| compound | symmetry | functional | remark | ΔE_mix vs. Pmma CuFeCoGe2 and Pmma CuFeCoSn2 [meV per atom] |
|---|---|---|---|---|
| CuFeCoSnGe | Pmma | r²SCAN | doubtful: the cell and its end members may not have kept one structure | -9.137 |